Simulation summary

Within r2SCAN, Be2Ru [P63/mmc, No. 194] is found to have a stiffness coefficient c11 of 393 GPa, a stiffness coefficient c12 of 115 GPa, a stiffness coefficient c13 of 125 GPa, a stiffness coefficient c33 of 383 GPa and a stiffness coefficient c44 of 137 GPa. Within r2SCAN+U+rVV10, MnBaGe2Cl8 [P-1, No. 2] is found to have an energy separation between the spin-up and spin-down valence band maxima of 0.19 eV and an E_CBM(opposite spin) − E_CBM of 0.08 eV. Within r2SCAN+rVV10, In2Cs2Br5 [Ima2, No. 46] is found to have a formation energy per atom of -1.36 eV atom⁻¹. MoW2Ta6 [C2/m, No. 12] was studied in r2SCAN, where its interband ε2 at 3 eV equals 18 and its interband ε2 at 5 eV equals 18. GaInRb2F6 [R-3, No. 148] was studied in r2SCAN, where its energy above hull (E_hull) equals 54 meV atom⁻¹, its E_coh equals 3.97 eV atom⁻¹ and its ρ_calc equals 4.38 g/cm3. Within r2SCAN+U, BFO (BiFeO3) [Pm, No. 6] (remark: elastically unstable) is found to have a stiffness coefficient c11 of 146 GPa, a stiffness coefficient c12 of 88.1 GPa, a stiffness coefficient c13 of 56.6 GPa, a stiffness coefficient c22 of 160 GPa, a stiffness coefficient c23 of 63.7 GPa and a stiffness coefficient c33 of 111 GPa. Within r2SCAN+U, TiSn2V3P6O24 [P1, No. 1] is found to have a nearest-neighbour P–O distance of 1.51 Å, a nearest-neighbour V–O distance of 1.85 Å, a nearest-neighbour Ti–O distance of 1.92 Å and a nearest-neighbour Sn–O distance of 2.21 Å. Within r2SCAN, PuSc2Ag2S6 [C2/m, No. 12] is found to have an n-type DOS effective mass of 12 mₑ, a NC (300 K) of 1e+21 per cm³, a gap to the next-higher conduction band in the same spin channel of 0.13 eV, a valence-band hole effective mass of 1.2 mₑ, a hole density-of-states effective mass of 2.2 mₑ and a Nv at room temperature of 8.4e+19 per cm³.